HISS gives a Mg-for-Ti substitution (MgTi) in anatase TiO2 (I4_1/amd, No. 141) (total magnetization (μB): 2 for q = +2, 1 for q = +1) (remark: the same atoms are lower as another defect; from an extrapolated curve; such values missed their lab check) a ΔE_rel at q = +2, initial geometry q = +1 of 1.50 eV and a SHR in charge state +2, from the geometry of charge state +1 of 31. HSE06 on r2SCAN+rVV10 geometries predicts that Mg/Ge co-doped rocksalt AlN with 16.7% Mg and 16.7% Ge on the cation sites (fully relaxed Al32Mg8Ge8N48 supercell, one special quasi-random structure) (remark: the same calculation in r2SCAN+rVV10 missed its lab check) has a total energy difference with respect to the wurtzite phase of 341.7 meV per formula unit. HSE06 hybrid DFT predicts that silver adatom on a single layer of InSe in vacuum, with no substrate has a thermodynamically stable charge state with the Fermi level at mid-gap of 1 e, a q_max (stable charge states) of 1 e and a most negative thermodynamically stable charge of 0.00 e. DFT (PBEsol) predicts that the band of the antisymmetric Si-O stretch of O bonded to two Si (one mode per cell) at the reacting site before the step O-SiH3* + H2O → O-SiH2(OH)* + H2 (earlier: SiH3(NiPr2) binds at O-H and loses NiPr2 as HNiPr2) on α-cristobalite SiO2(101) surface with 4.9 single silanol groups per nm² (1.6 nm² per periodic cell) (remark: not checked against measurements; rough, from few k-points) has an absolute IR intensity A per cell (E ∥ surface, both directions summed) of 93 km/mol. r2SCAN meta-GGA gives a P-for-O substitution (PO) in beta-Ga2O3 (4-coordinate O site, mean O–Ga bond length 2.01 Å, spin-only moments 0 μB (charge +5) and 1 μB (charge +4)) (remark: it has rearranged away from the named sites; the same atoms are lower as another defect; one charge is never the lowest (negative U); an unsure charge correction; from an extrapolated curve; such barriers missed their lab check, and real ones can be far lower) a ΔEb for electron capture, q = +5 (classical, from potential energy curves along the configuration coordinate) of 0.06 eV and a Marcus electron-capture barrier, q = +5 of 0.07 eV. collision-limit rate theory on PBE0-D3(BJ)//ωB97X-D3(BJ) gives the vapor-phase conversion of InCl3 to In(CH3CH(CH3)O)Cl2 by protonolysis with CH3CH(CH3)OH (byproduct HCl) (remark: the same calculation in ωB97M-V missed its lab check on rates; no saddle was found, and the real rate may be far lower) a log10 of an upper limit on the rate constant (cm³ molecule⁻¹ s⁻¹) at 100 °C in the high-pressure limit of -21.5, a log10 of an upper limit on the rate constant (cm³ molecule⁻¹ s⁻¹) at 200 °C in the high-pressure limit of -19.2, a log10 of an upper limit on the rate constant (cm³ molecule⁻¹ s⁻¹) at 300 °C in the high-pressure limit of -17.8 and a log10 of an upper limit on the rate constant (cm³ molecule⁻¹ s⁻¹) at 400 °C in the high-pressure limit of -16.8. RPBE on r2SCAN geometries gives a Cd-for-Ti substitution (CdTi) in TiN (titanium nitride) (Fm-3m, No. 225) (remark: not checked against measurements) a Cd impurity formation energy, referenced to bulk Cd and bulk Ti of 5.97 eV. RPBE on rescaled r2SCAN geometries predicts that F trapped at a vacancy of Mo in MoP (molybdenum phosphide) (P-6m2, No. 187) (F coordinated by 2 Mo and 4 P) (remark: not checked against measurements) has an interstitial F–vacancy binding energy without zero-point correction (positive = attractive) of 2.08 eV and a F–vacancy binding energy (relative to interstitial F, positive for attraction, with r2SCAN ZPE correction) of 2.10 eV. HSE06 on r2SCAN geometries gives an H atom (neighbours Ga at 1.66 Å (which has 4 O), Zn at 1.70 Å (4 O); nearest O at 2.46 and 2.56 Å) at an O vacancy holding two H (charge 0; as two H on metals; the missing O was bonded to 2 In, 1 Ga and 1 Zn; nearest metals In at 2.0 Å, In at 2.2 Å, Ga at 2.3 Å, Zn at 2.8 Å and Ga at 3.3 Å) in amorphous In-Ga-Zn oxide (In:Ga:Zn = 3:1:2) (remark: such values missed their lab check, which had only other elements; a learned potential made the glass; includes a lasting rearrangement of the glass) a nuclear quadrupole coupling constant C_Q of ²H of 0.088 MHz and an asymmetry ηQ of the quadrupole coupling tensor of 0.15. transition-state theory on RPBE//r2SCAN+rVV10 predicts that the etch step CF3I(g) → CF3 (on 1 In) + I (on 1 P) (CF3I breaking its C-I bond) on clean InP(110) slab (1.47 nm² slab cell) (remark: not checked against measurements) has a log10 of the reaction rate per free site (s⁻¹) from the gas at 1 Torr and 25 °C of -15.9, a log10 of the reaction rate per free site (s⁻¹) from the gas at 1 Torr and 250 °C of -8.4 and a log10 of the reaction rate per free site (s⁻¹) from the gas at 1 Torr and 600 °C of -4.2. r2SCAN meta-GGA gives a Rh-for-Al substitution (RhAl) in luzonite Ga0.75Al0.25As (atomically ordered alloy) (remark: the spin is unsure; a lower state may be missing) a no. of unpaired electrons for defect charge +1 of 1 and a Rh site-projected magnetic moment inside the PAW augmentation sphere, defect charge +1 of 0.39 μ_B. harmonic transition-state theory on optB88-vdW//rev-vdW-DF2 predicts that SiH2I2* → SiHI2* + H* on O-precovered, Si-terminated tetragonal WSi2(112) (12.9 O/nm²) (slab cell with a surface area of 1.24 nm²) (remark: the same calculation in rev-vdW-DF2 missed its lab check on clean surfaces' barriers; the surface itself rearranges; it may split as it lands; may include a further rebuilding of the surface) has a log10 of the forward rate constant in s⁻¹ at 200 °C of -1.2, a log10 of the forward rate constant in s⁻¹ at 300 °C of 1.2 and a log10 of the forward rate constant in s⁻¹ at 400 °C of 2.9. rev-vdW-DF2//r2SCAN+rVV10 predicts that the reaction N-TaCl4* + N2H4 → N-TaCl3(NHNH2)* + HCl (co-reactant's ligand exchange; following N-H* + TaCl5 → N-TaCl4* + HCl; the grafted Ta is bonded to one N of the surface; one surface proton has also moved) on β-Si3N4(0001) slab with 6.0 NH2 and 6.0 NH surface sites per nm² (A_cell = 1.50 nm²) (remark: not checked against measurements) has an E(pre-reaction complex) − E(surface) − E(gas-phase reactant) of -0.92 eV and a ΔE_rxn (separated reactants → separated products, best site found) of 0.44 eV. HSE06 on r2SCAN geometries gives an O atom (bonded to 4 Zn; to 5 Zn without the defect; 3.00 Å from the defect) at an O vacancy holding two H (charge +2; as one H on metal and a hydroxyl; the missing O was bonded to 1 Ga and 3 Zn; nearest metals Ga at 1.7 Å, Zn at 2.1 Å, Zn at 2.1 Å, Zn at 2.3 Å and Zn at 3.4 Å) in a-GaZnO (Ga:Zn = 1:5) (remark: such values missed their lab check; a learned potential made the glass; the sign means little, as η is near 1) a ¹⁷O NMR quadrupolar coupling parameter C_Q of -1.93 MHz. rev-vdW-DF2 predicts that the surface step CH3NH* → CH3* + NH* on aluminum/copper-terminated η2-CuAl(001), cell axes b < c < a (remark: not checked against measurements) has a surface reaction energy ΔE, each adsorbate in its own cell of -0.02 eV. DD-PBE0 on HSE06 geometries gives Ag on Zn's site next to S on O's site in wurtzite ZnO (P63mc) (charge 0, spin 1/2, about C3v symmetry, nucleus: Zn with 4 O at 1.97 to 2.02 Å, 4.69 Å from the atom with the most spin) a ⁶⁷Zn quadrupolar coupling constant CQ of 6.75 MHz and an atomic spin population (Voronoi partitioning) of 0.004 electrons.